Computed values

compound; space group; case; theory; remark; result
tetragonal LaZn3Si; I4mm; -; hybrid DFT (HSE06); doubtful: it includes the strain energy of another functional's geometry; energy of formation -0.5 eV per atom
tetragonal LaY3Ag2; P4/mmm; (110) surface plane, 5.1 Å thin film; DFT-PBEsol; -; work function 3.1 eV
orthorhombic ordered Ta0.5Nb0.5Pt2; Cmmm; -; hybrid DFT (HSE06); -; calculated band gap 0.0 eV
trigonal SrMgZn2Ge2; P-3m1; -; DFT (r2SCAN); -; "lattice constant a 4.272 Å; lattice constant c 7.894 Å; density 5.164 g/cm³; mean distance to the nearest neighbour 2.682 Å; shortest distance between two atoms 2.491 Å"